Ca2Mg2PAsI2 [P2/m]; r²SCAN; CBM effective mass 0.32 m_e
hafnium platinum selenide (Hf<sub>3</sub>PtSe<sub>8</sub>) [P-3m1, No. 164], (0001) biaxial strain, ε = -0.8%; r2SCAN+D3(BJ) (remark: without LO-TO splitting); maximum zone-center phonon frequency (no LO-TO splitting) 239 cm^-1
O<sub>4</sub>Rb<sub>2</sub>SbTl [Imm2, No. 44], fixed Rb<sub>2</sub>TlPO<sub>4</sub> cell; GGA-PBEsol; calculated energy gap 2.70 eV
copper gallium bismuth oxide (Cu<sub>2</sub>GaBiO<sub>6</sub>) [R3, No. 146]; SevenNet-0 (machine-learned potential) (remark: without LO-TO splitting); maximum zone-center phonon frequency (no LO-TO splitting) 475 cm^-1